Within r2SCAN+U+rVV10, C₂H₆KO₁₀P₂V₂ in No. 2 is found to have an other spins edge below the valence band top of 1.58 eV and an other spins edge above the conduction band bottom of 0.10 eV.